{"compound": "Be4Zn4S7Se", "space_group": "P3m1", "method": "r2SCAN+SOC", "mean electron mass [electron masses]": 0.41}
{"compound": "MgZnI3Br", "space_group": "P1", "method": "LDA", "mean electron mass [electron masses]": 0.40}